DFT results

β-tungsten diphosphide, (010) facet, 11.1 Å thick by revPBE => work function 4.8 eV